DFT results

hydroxylated monoclinic HfO2(-111), with 2.3 terminal OH, 2.3 bridging OH and 2.3 H2O per nm², C atom (in C8H25N4Sn; bonded to 3 H and N; C-N 1.47 Å; one of 2 alike) of reacted Sn(NMe2)4 (turned into C8H25N4Sn (with H from the slab, on Hf and O)), coverage 0.76 per nm²; r2SCAN on r2SCAN+rVV10 geometries (remark: other products may be lower); ground-state partial charge on C from Bader analysis: 0.35 e; QTAIM charge of C in the presence of the core hole, including the hole's charge: -0.79 e; gain in QTAIM electron population of the adsorbate due to the core hole (exaggerates the charge transfer): 0.09